Computed values

| compound | symmetry | system | method | shear modulus (at small strain) [GPa] |
|---|---|---|---|---|
| TiSi2 | Cmcm, no. 63 | C49 structure, axes a < c < b, in shear on (001) along [100], other stresses relaxed | r²SCAN | 142 |
| CuBe | Pm-3m, no. 221 | in shear on (110) along [1-11], other stresses relaxed | r²SCAN | 53 |